LAK on r2SCAN geometries predicts that a Ga atom (bonded to 4 O; to 5 O without the defect; 3.73 Å from the defect) at an O vacancy holding one H (charge +1; as H on metal; the missing O was bonded to 2 In, 1 Ga and 1 Zn; nearest metals In at 1.8 Å, Zn at 2.2 Å, Ga at 2.2 Å, In at 2.5 Å and Zn at 3.4 Å) in a-InGaZnO (In:Ga:Zn = 1:3:6) (remark: such values missed their lab check; a learned potential made the glass; includes a lasting rearrangement of the glass) has a C_Q(⁷¹Ga) of 26.5 MHz. HSE06 on r2SCAN geometries gives a Ga atom (bonded to 4 O; 3.40 Å from the defect) at an O vacancy holding one H (charge -1; as H on metal; the missing O was bonded to 1 In, 1 Ga and 2 Zn; nearest metals Ga at 1.9 Å, Zn at 2.0 Å, In at 2.2 Å, Zn at 2.7 Å and Ga at 3.5 Å) in amorphous InGaZnO4 with a low mass density of 5.53 g cm⁻³ (remark: such values missed their lab check; a learned potential made the glass; it may ionize in a larger cell; metals trap two of the electrons, and in HSE06 such forms are almost never as stable as charge +1) a C_Q(⁷¹Ga) of 12.1 MHz. LAK on r2SCAN geometries predicts that a Ga atom (bonded to 5 O; 2.96 Å from the defect) at an O vacancy holding one H (charge +1; as H on metal; the missing O was bonded to 3 Ga; nearest metals Ga at 1.8 Å, Ga at 1.9 Å, Ga at 2.4 Å, Ga at 3.3 Å and Ga at 3.6 Å) in amorphous Ga2O3 (remark: such values missed their lab check; a learned potential made the glass) has a C_Q(⁷¹Ga) of 13.6 MHz. r2SCAN with semicore states predicts that a Ga atom (bonded to 4 O at 1.84 to 1.90 Å) (the lower in coupling of 2 such) in amorphous In-Ga mixed oxide with a molar In-to-Ga ratio of 1:1 (defect-free, quenched sample 1) (remark: such values missed their lab check; a learned potential made the glass; the sign means little, as η is near 1) has a C_Q(⁷¹Ga) of -10.7 MHz.